Computed values

| formula | system | functional | remark | activation barrier relative to the adsorbed state [eV] | apparent activation energy relative to the separated reactants [eV] |
|---|---|---|---|---|---|
| unpassivated a-HfO2 slab without adsorbates | reaction Mo(CO)6 → MoC6O6* (in which its C bonds to the surface's O), supercell area of 1.19 nm² | HSE06-D3(BJ)//r²SCAN+rVV10 | r2SCAN+rVV10 missed its lab check on barriers; one patch of a glass that a learned potential made | 0.52 | -0.70 |